Ru(0001) fully covered with fcc-site H, surface Ru atom (bonded to 4 H and 9 Ru, and to Si of the adsorbate; 0.3 Å above the adsorbate-free surface's top heavy atom; one of 2 alike) beside intact adsorbed SiH2(NHtBu)2, adsorbate coverage of 0.63 per nm² / r²SCAN+rVV10 (remark: at best metastable, as a reacted form is lower) / shortest Ru–H bond length: 1.66 Å / length of the longest ruthenium–hydrogen bond: 1.92 Å / smallest bonded Ru–Ru distance: 2.71 Å / largest bond length d(Ru–Ru): 2.89 Å / ruthenium–silicon bond distance to the adsorbate: 2.45 Å